formula	system	method	remark	isotropic ³¹P hyperfine coupling a [MHz]	axial ³¹P hyperfine coupling b (A∥ = a + 2b) [MHz]
cubic gallium monophosphide	Si–Si defect pair (Si_Ga–Si_Ga), charge +1, spin 1/2, about C2v symmetry, nucleus: P with 1 Si at 2.27 Å and 3 Ga at 2.37 to 2.39 Å, 2.27 Å from the atom with the most spin, mean of 2 alike	HSE06	the isotropic part lacks core polarization	255	14.6
zircon-type hafnium(IV) silicate	P–P defect pair (P_Si–P_Si), charge -1, spin 1/2, about C1 symmetry, nucleus: P with 3 O at 1.55 to 1.58 Å and 1 P at 2.23 Å, part of the defect, 2.23 Å from the atom with the most spin	DD-PBE0 on HSE06 geometries	this charge is never the stable one; the isotropic part lacks core polarization	592	27.7